First-principles data

| formula | functional | energy change from the start [eV] |
|---|---|---|
| Si: silicon with 1 B and 1 Sb added, and 4 Si removed, structure cb9e39 | PBEsol | -1.48 |